Computed values

According to r2SCAN+rVV10 on rescaled rev-vdW-DF2 geometries, Nb in place of one Pd atom 4.5 Å below the Pd(111) surface (remark: the same calculation in rev-vdW-DF2 missed its lab check on pure metals) has a substitution energy of Nb for Pd relative to bulk Nb and bulk Pd of -2.99 eV.
According to HSE06 (relaxed in HSE06), substitutional F at the O site in low-density amorphous InGaZnO4 (ρ = 4.75 g/cm³) (O site originally coordinated by three Zn at 1.95, 2.00 and 2.05 Å and one In at 2.06 Å) (remark: a learned potential made the glass; not checked against measurements; one site in one model) has a Fermi level, counted upwards from the conduction band minimum, at which the ion takes two electrons and parts into a neutral O vacancy and a distant ion (charge +1) of 0.51 eV.
At the rev-vdW-DF2 level, the band of the umbrella of CH3 bonded to C (mixed with the wag of CH2 bonded to C and N; 2 modes per cell) at the reacting site after the step O-H* + SiMe3(NEt2) → O-SiMe2(NEt2)* + CH4 on α-cristobalite SiO2(101) with 4.9 single silanols per nm² (1.6 nm² cell) (remark: such values missed their lab check in r2SCAN+rVV10; the product may have lower forms) shows an intensity-weighted harmonic frequency ΣI_iω_i/ΣI_i of 1360 cm^-1.
According to LAK on r2SCAN geometries, an O atom (bonded to 1 In and 2 Ga; 4.00 Å from the defect) at interstitial H (charge +1; as a hydroxyl; nearest metals Ga at 2.5 Å, In at 2.6 Å, Ga at 2.6 Å, Ga at 2.7 Å and In at 2.8 Å) in amorphous InGaO_x (In/Ga = 1/1) (remark: such values missed their lab check; a learned potential made the glass; includes a lasting rearrangement of the glass) has a ¹⁷O quadrupole coupling C_Q (eQV_zz/h) of 4.95 MHz.
At the r2SCAN+rVV10//rev-vdW-DF2 level, surface-bound Al(CH2CHCH2)Cl2 on aluminum-terminated Ni2Al3(10-11) (remark: the same calculation in rev-vdW-DF2 missed its lab check) shows an adsorption energy ΔE_ads (exothermic negative) of -2.90 eV and an E_f (vs. Al(s), CH4(g), HCl(g), H2(g)) of -1.35 eV.
According to HSE06 ΔSCF on r2SCAN geometries, the complex formed by substitutional Ca on the Ga site and substitutional Cl on the O site in beta-gallium oxide (space group C2/m, No. 12) (charge 0, on the Ga site with 6 O at 1.94 to 2.07 Å and the O site with 3 Ga at 1.84 to 1.94 Å, atom: Ca with 5 O at 2.12 to 2.30 Å and 1 Cl at 2.55 Å, part of the defect) (remark: such values missed their lab check, which had only other elements) has a ΔEB(Ca 2p) relative to Ca_Ga (q = -1) of 0.57 eV.
According to ωB97M-V/SMD//B3LYP-D4, the reaction intermediate for oxidation of the Si-Si bond in Si(SiH3)F2-SiH3 (silicon cluster) by aqueous HO2⁻ (2 further explicit waters, etchant at 1 mol/L, multistep oxidation; at this point: adduct) has a Wiberg bond order (WBO) of the silicon–silicon bond to the leaving group of 0.91, an IAO partial charge of the central Si of 1.19 e, an IAO charge on the leaving Si of 0.30 e and a new-bond Si–O Wiberg index of 0.52.
At the RPBE on r2SCAN geometries level, Be substituted at the W position in non-crystalline W50Si20N30 (averaged over sites) (remark: not checked against measurements; a learned potential made the glass) shows a substitution energy relative to bulk Be and bulk W of 0.06 eV.
At the HISS level, a P vacancy with added F near the interface of Al2O3 on In-terminated InP(001) (2.0 Å into the InP from interface 1, the upper cation-terminated (001) face of InP against Al2O3) (remark: one site in one model; includes a wider rearrangement of the stack; not checked against measurements) shows an Eb(F) at constant q = -1 (vs. free F atom, Eb > 0 means bound) of 4.70 eV.
At the binary-encounter-Bethe (BEB) theory on G0W0 levels//ωB97X-D3(BJ) level, gaseous ScFCl2 (name: dichlorofluoroscandium) (remark: not checked against measurements) shows an electron-impact ionisation rate coefficient for Maxwellian electrons at kT = 2 eV of 1.7e-16 m³/s, an electron-impact ionisation rate coefficient for Maxwellian electrons at kT = 3 eV of 1.8e-15 m³/s, an electron-impact ionisation rate coefficient for Maxwellian electrons at kT = 5 eV of 1.4e-14 m³/s and an electron-impact ionisation rate coefficient for Maxwellian electrons at kT = 10 eV of 7.6e-14 m³/s.
According to rev-vdW-DF2, the band of the rock of CH3 bonded to Si (mixed with the antisymmetric Si-C stretch of CH3 bonded to Si; the 2nd highest in wavenumber of 3 such; 2 modes per cell) at the reacting site after the step O-H* + SiMe3(NMe2) → O-SiMe3* + HNMe2 on GaAs(110) fully covered with Ga–OH and As–H groups (one adsorbate per top-layer Ga or As) (1.4 nm² surface cell) (remark: not checked against measurements; the product may have lower forms) has an IIR per cell (E ⊥ surface) of 0.1 km/mol.
According to r2SCAN-D4//ωB97X-D3(BJ), the gas-phase Pt(acac)2···(CH3)2NNH2 reactant complex for protolysis to Pt(CH3N(CH3)NH)(acac) + acetylacetone (singlet; Hacac: acetylacetone (enol), acac: acetylacetonate) (remark: not checked against measurements) has a relative enthalpy ΔH at 298 K (isolated reactants taken as zero) of -28.6 kJ mol⁻¹.